Simulation summary

V_O–2F complex near the interface of a-HfO2 on a-In2O3, in the amorphous In2O3, 1.3 Å away from interface 1
functional: HSE
remark: one site in one model; a nearby site is lower; a lower state of another sort isn't counted; a lower structure may be missing; not checked against measurements
energy gained by binding 2 separate interstitial F atoms from 5.8 Å into a-In2O3 (positive if bound), EF at the top of the a-In2O3 valence band: 1.21 eV
binding energy (positive if bound) relative to 2 separate atoms of interstitial F 5.8 Å into the amorphous In2O3, Fermi level at mid-gap of amorphous In2O3: 1.21 eV